{"formula": "Pt₃PdSc₂Si₄", "sg": "P4̄m2, no. 115", "xc": "DFT (r2SCAN)", "Pd quadrupolar coupling magnitude [MHz]": 39.5, "highest nuclear quadrupole resonance frequency of palladium [MHz]": 11.9}
{"formula": "ZnRuLa₂", "sg": "Amm2, no. 38", "xc": "DFT (r2SCAN)", "Zn quadrupolar coupling magnitude [MHz]": 17.1, "highest nuclear quadrupole resonance frequency of zinc [MHz]": 4.65}
{"formula": "GaNb₂Sb₃", "sg": "P4̄m2, no. 115", "xc": "DFT (r2SCAN)", "Ga quadrupolar coupling magnitude [MHz]": 39.7, "highest nuclear quadrupole resonance frequency of gallium [MHz]": 19.9}
{"formula": "InNbTaC", "sg": "P3̄m1, no. 164", "xc": "DFT (r2SCAN)", "Nb quadrupolar coupling magnitude [MHz]": 33.4, "highest nuclear quadrupole resonance frequency of niobium [MHz]": 5.56, "V_zz(In) [×10²¹ V/m²]": -20.3, "EFG asymmetry parameter η at the In site": 0.00, "In quadrupolar coupling magnitude [MHz]": 379, "highest nuclear quadrupole resonance frequency of indium [MHz]": 63.2}